DFT-PBEsol run on 4H-SiC (space group P63mc) (remark: doubtful: it includes the strain energy of another functional's geometry) finished: ΔHf = -0.27 eV atom⁻¹; vs observed: formation enthalpy = -66.6 kJ/mol (4H)
r2SCAN+D3(BJ) run on SrBiO2I (space group Cmcm), (100) surface, 5.9 Å film (remark: doubtful: it includes the strain energy of another functional's geometry) finished: γ_surf = 0.87 J/m^2
DFT-PBEsol run on CdHgSeTe (space group No. 156), (112̄0) surface, 4.4-Å-thick slab finished: EA = 3.25 eV
DFT-PBE run on hafnium tin oxide (HfSnO₄) (space group No. 11), (010) surface, 5.2-Å-thick slab finished: ionization potential (IP) = 6.14 eV
DFT-PBEsol run on tantalum niobium phosphide (TaNbP₂) (space group No. 8), Hᵢ[0], simulation box of 36 atoms finished: electronic DOS in a window of about ±0.4 eV centered on the Fermi energy = 0.213 states/eV per atom
DFT-PBEsol run on gallium aluminum arsenide (Ga₂AlAs₃) (space group No. 156), (112̄0) surface, 8.0-Å-thick slab finished: ionization potential (IP) = 5.13 eV
DFT-PBE run on In2AlAs3 (space group P3m1), Si substituting for As (site 5 of 6), 1 in 24 (remark: doubtful: it includes the strain energy of another functional's geometry) finished: substitution energy = 1.40 eV
PBE0@PBE run on magnesium zinc selenide (MgZnSe₂) (space group No. 160), (112̄0) surface, 6.1-Å-thick slab finished: ionization potential (IP) = 6.88 eV
MS2 run on indium gallium aluminum arsenide (InGa₂Al₂As₅) (space group No. 160), Ge_As (next to 4 Al), doped with 20% germanium (remark: doubtful) finished: M_tot per cell = 0.242 μ_B, maximum spin magnetic moment on a single atom = 0.074 μ_B
DFT-PBE run on Y₂O₃ (yttria) (space group No. 167), Hᵢ[0], simulation box of 30 atoms finished: M_tot per cell = 1 μ_B, maximum spin magnetic moment on a single atom = 0.611 μ_B
DFT-PBEsol run on cadmium gallate spinel, N_O, doped with 3.12% nitrogen finished: lattice parameter a = 8.643 Å, mean dopant–neighbour distance over the 4 closest atoms = 2.035 Å, change in cell volume per atom = 0.203 %
DFT-PBEsol run on B2NAs (space group C2/m) finished: calculated band gap = 0.00 eV
DFT-r2SCAN run on NaTaSO₂ (space group No. 123) (remark: doubtful: it includes the strain energy of another functional's geometry) finished: ΔH_mix relative to NaTaO₃ (Pm3̄m) and NaTaS₃ (Pm3̄m) = -15.10 meV per atom
DFT-PBEsol run on Mn₃SeTe₂ (space group No. 164) finished: lattice parameter a = 3.864 Å, c-axis lattice parameter = 9.489 Å
r2SCAN+D4 run on monoclinic sodium hydroxide, (010) surface, 5.1-Å-thick slab finished: ionization potential (IP) = 4.43 eV
DFT-PBE run on Sr₂AlTaO₆ (strontium aluminum tantalate) (space group No. 12), Pb_Al, on 1 of 4 sublattice sites (remark: doubtful) finished: M_tot per cell = 0.110 μ_B, maximum spin magnetic moment on a single atom = 0.068 μ_B